{"formula": "La6Co2N", "sg": "C2/m", "case": "(010) surface, 3.8 Å film", "xc": "r2SCAN meta-GGA", "remark": "doubtful: it includes the strain energy of another functional's geometry", "specific surface energy [J/m²]": 0.75}
{"formula": "ScAu3", "sg": "Pmmn", "case": "(100) surface, 4.8 Å film", "xc": "r2SCAN meta-GGA", "specific surface energy [J/m²]": 1.00}
{"formula": "BaMnFeAs2", "sg": "I-4m2", "case": "(100) surface, 3.9 Å film", "xc": "HSE03", "remark": "doubtful: it includes the strain energy of another functional's geometry", "specific surface energy [J/m²]": 0.66}
{"formula": "LaNiGeN", "sg": "P4/nmm", "case": "(100) surface, 3.8 Å film", "xc": "DFT (PBEsol)", "specific surface energy [J/m²]": 1.21}
{"formula": "Ba2SrWO6 (barium strontium tungsten oxide)", "sg": "C2/m", "case": "(0 1 0) face, 12.0 Å thick film", "xc": "DFT-LDA", "remark": "doubtful: it includes the strain energy of another functional's geometry", "specific surface energy [J/m²]": 0.95}
{"formula": "LuTeH", "sg": "P-6m2", "case": "(11-20) surface, 9.6 Å film", "xc": "r2SCAN+D3(BJ)-ATM+SOC", "specific surface energy [J/m²]": 0.95}
{"formula": "intermetallic NiAu4Zn3(1 1 0)", "sg": "P4/mmm", "case": "8.8 Å thick film", "xc": "r2SCAN meta-GGA", "specific surface energy [J/m²]": 0.96}
{"formula": "intermetallic CaPdBi(1 0 0)", "sg": "Pnma", "case": "14.8 Å thick film", "xc": "HSE06 hybrid DFT", "remark": "doubtful: it includes the strain energy of another functional's geometry", "specific surface energy [J/m²]": 0.85}
{"formula": "intermetallic Ag4Zn5Al(1 1 0)", "sg": "P4/mmm", "case": "7.9 Å thick film", "xc": "r2SCAN+SOC", "remark": "doubtful: it includes the strain energy of another functional's geometry", "specific surface energy [J/m²]": 1.07}
{"formula": "intermetallic Zr5Ru4Ni(1 1 0)", "sg": "P4/mmm", "case": "4.5 Å thick film", "xc": "MACE-MPA-0 (machine-learned potential)", "specific surface energy [J/m²]": 1.67}
{"formula": "intermetallic Au2SnBi(1 0 0)", "sg": "Pmmn", "case": "11.0 Å thick film", "xc": "HISS+SOC", "remark": "doubtful: it includes the strain energy of another functional's geometry", "specific surface energy [J/m²]": 0.61}
{"formula": "intermetallic SrMg3La2(1 1 0)", "sg": "P4/mmm", "case": "5.6 Å thick film", "xc": "DFT (PBEsol)", "specific surface energy [J/m²]": 0.73}
{"formula": "TiMoN2", "sg": "P-3m1", "case": "(10-10) surface, 4.9 Å film", "xc": "DFT (PBEsol)", "specific surface energy [J/m²]": 2.14}
{"formula": "SrLa4Te5 (strontium lanthanum telluride)", "sg": "I4/mmm", "case": "(1 0 0) face, 9.1 Å thick film", "xc": "r2SCAN meta-GGA", "specific surface energy [J/m²]": 0.74}
{"formula": "intermetallic Mg5Ag4Cu(1 0 1)", "sg": "P4/mmm", "case": "12.6 Å thick film", "xc": "SG4", "remark": "doubtful: it includes the strain energy of another functional's geometry", "specific surface energy [J/m²]": 1.24}
{"formula": "MgCdS2", "sg": "Pmc21", "case": "(010) surface, 7.0 Å film", "xc": "r2SCAN meta-GGA", "specific surface energy [J/m²]": 0.44}